Compound; Case; Theory; Result
gaseous Si(vinyl)F⁻; doublet, anion of: fluoro(vinyl)silicon; ωB97X-D3(BJ); "Hirshfeld charge on Si -0.25 e; net charge on the vinyl ligand from Hirshfeld population analysis -0.46 e; Hirshfeld charge on F -0.29 e; spin population (Hirshfeld) of the silicon atom 0.63; Hirshfeld spin population on the ethenyl ligand 0.33; spin population (Hirshfeld) of the fluorine atom 0.04"
gaseous SiI(NMe2)2⁻; singlet, anion of: bis(dimethylamido)iodosilicon; ωB97X-D3(BJ); "Hirshfeld charge on Si 0.06 e; Hirshfeld charge on I -0.51 e; Hirshfeld charge per dimethylamido ligand -0.28 e"
gaseous Si(NHtBu)⁺; singlet, cation of: (tert-butylamido)silicon; ωB97X-D3(BJ); "Hirshfeld charge on Si 0.65 e; Hirshfeld charge on the tert-butylamido ligand 0.35 e"
gaseous Si(NCO)2⁺; doublet, cation of: bis(isocyanato)silicon; ωB97X-D3(BJ); "Hirshfeld charge on Si 0.81 e; Hirshfeld charge on each isocyanato ligand 0.09 e; spin population (Hirshfeld) of the silicon atom 0.71; Hirshfeld spin population on each isocyanato ligand 0.14"
gaseous SiMe2(OH); name: hydroxodimethylsilicon; ωB97X-D3(BJ); "Hirshfeld charge on Si 0.32 e; min. Hirshfeld charge per Me ligand -0.09 e; most positive Hirshfeld charge of an individual coordinated methyl group -0.08 e; Hirshfeld charge on the hydroxyl group -0.15 e; spin population (Hirshfeld) of the silicon atom 0.72; Hirshfeld spin population per methyl ligand (minimum value) 0.09"
gaseous Si(OH)⁻; triplet, anion of: hydroxosilicon; ωB97X-D3(BJ); "Hirshfeld charge on Si -0.70 e; Hirshfeld charge on the hydroxyl group -0.30 e; spin population (Hirshfeld) of the silicon atom 1.83; Hirshfeld fragment spin population ρ_spin of the hydroxo ligand 0.17"
gaseous SiMe3(OiPr); name: isopropoxytrimethylsilane; ωB97X-D3(BJ); "Hirshfeld charge on Si 0.43 e; min. Hirshfeld charge per Me ligand -0.10 e; most positive Hirshfeld charge of an individual coordinated methyl group -0.08 e; Hirshfeld charge on the isopropoxide ligand -0.15 e"
gaseous Si(OEt)4; name: tetraethoxysilane (TEOS); ωB97X-D3(BJ); "Hirshfeld charge on Si 0.54 e; Hirshfeld charge on each ethoxo ligand -0.14 e"
gaseous SiF(OH)2; name: fluorodihydroxosilicon; ωB97X-D3(BJ); "Hirshfeld charge on Si 0.45 e; Hirshfeld charge on F -0.20 e; net Hirshfeld charge per coordinated OH group -0.13 e; spin population (Hirshfeld) of the silicon atom 0.73; spin population (Hirshfeld) of the fluorine atom 0.07; Hirshfeld N_α − N_β for each hydroxo ligand 0.11"
gaseous SiHFI2⁻; doublet, anion of: fluorodiiodosilane; ωB97X-D3(BJ); "Hirshfeld charge on Si 0.12 e; Hirshfeld charge on H -0.11 e; Hirshfeld charge on F -0.25 e; Hirshfeld (stockholder) charge of each I atom -0.39 e; spin population (Hirshfeld) of the silicon atom 0.48; spin population (Hirshfeld) of the hydrogen atom 0.04"
gaseous Si(vinyl)Cl3⁻; doublet, anion of: trichloro(vinyl)silane; ωB97X-D3(BJ); "Hirshfeld charge on Si 0.16 e; net charge on the vinyl ligand from Hirshfeld population analysis -0.25 e; lowest Hirshfeld partial charge on any Cl atom -0.35 e; Hirshfeld charge of the most positive chlorine atom -0.24 e; spin population (Hirshfeld) of the silicon atom 0.55; Hirshfeld spin population on the ethenyl ligand 0.05"
gaseous SiHEt; name: ethylhydridosilicon; ωB97X-D3(BJ); "Hirshfeld charge on Si 0.14 e; Hirshfeld charge on the terminal H atom bonded to the central Si -0.10 e; ethyl group Hirshfeld charge q(Et) -0.04 e"